DFT results

Q: What does transition-state theory on rev-vdW-DF2//r2SCAN+rVV10 (no better than guessing on published processes) give for the initial uptake of WCl5 with no inhibitor on bare W(110) versus amorphous SiO2 with 4.1 OH per nm² (precursor at 10 Pa) (remark: this method missed its lab check on sticking probabilities; first steps on ideal surfaces, not a film's selectivity; one patch of a glass that a learned potential made; the slab has a lower form; this approach missed its lab check on selectivity; uptake on W(110) may be too high)?
A: The log10 uptake rate on W(110) minus log10 uptake rate on SiO<sub>2</sub> at 250 °C is 1.3, the log10 uptake rate on W(110) minus log10 uptake rate on SiO<sub>2</sub> at 400 °C is 2.0 and the log10 uptake rate on W(110) minus log10 uptake rate on SiO<sub>2</sub> at 550 °C is 2.3.